Simulation summary

Hf4InAlC2 (P-3m1) by DFT-r2SCAN → nearest neighbours (Hf–C) 2.25 Å, nearest neighbours (Hf–Al) 3.00 Å, nearest neighbours (Hf–In) 3.13 Å
Pd14MnNb (P4/mmm, no. 123) by DFT-r2SCAN → mean Bader basin volume (Nb) 12.3 Å³, mean Bader basin volume (Mn) 10.7 Å³, mean Bader basin volume (Pd) 15.5 Å³
Pb3Na2Te4 (C2/m, no. 12) by r2SCAN with spin–orbit coupling → valence spin splitting 0.00 meV, valence spin splitting coefficient α 0.00 eV Å, conduction spin splitting 0.00 meV, conduction spin splitting coefficient α 0.00 eV Å
ThLi2K2Te4 (C2/m, no. 12) by DFT-r2SCAN → r2SCAN gap without the coupling 1.80 eV
C15 Ir2Gd by DFT-r2SCAN → states at the Fermi level 0.45 per eV per atom
AlPt7Ca2P3 (I-4m2, no. 119) by DFT-r2SCAN → resistivity times mean free path along worst axis 189 ×10⁻¹⁶ Ω m²
Co4ZrSi2 (P42/mnm, no. 136) by DFT-r2SCAN → electrons per atom (filled shells, Zr 4d) 3.2, band centre from the Fermi level (filled shells, Zr 4d) -2.70 eV, electrons per atom (filled shells, Co 3d) 7.8, band centre from the Fermi level (filled shells, Co 3d) -2.60 eV, electrons per atom (filled shells, Si 3p) 3.2, band centre from the Fermi level (filled shells, Si 3p) -4.07 eV
Au3PtCa2Ge4 (P-4m2, no. 115) by DFT-r2SCAN → reflectance (450 nm) 41 %, reflectance (550 nm) 49 %, reflectance (633 nm) 62 %, reflectance (650 nm) 64 %
ZnCuPd (I4mm, no. 107) by DFT-r2SCAN → plasma frequency 7.14 eV, rms Fermi velocity 8.34 ×10⁵ m/s, resistivity times mean free path 8.94 ×10⁻¹⁶ Ω m², lowest plasma frequency 6.74 eV, highest plasma frequency 7.89 eV, resistivity times mean free path along best axis 8.66 ×10⁻¹⁶ Ω m²
ScHfAu2Ga2 (P-6m2) by DFT-r2SCAN → wavelength (dip in reflectance) 420 nm, reflectance (dip in reflectance) 44 %
Ba3SrMg2Si4O14 (Cm) by DFT-r2SCAN → electrons per atom (filled shells, Ba 5p) 5.9, band centre from the valence band top (filled shells, Ba 5p) -9.85 eV, electrons per atom (filled shells, Si 3p) 0.9, band centre from the valence band top (filled shells, Si 3p) -3.39 eV, electrons per atom (filled shells, O 2p) 5.3, band centre from the valence band top (filled shells, O 2p) -1.83 eV
CsLi2TaSe4 (Ama2) by DFT-HSE06 → calculated least direct gap 3.12 eV, calculated band gap with spin-orbit coupling 3.00 eV, calculated least direct gap with spin-orbit coupling 3.09 eV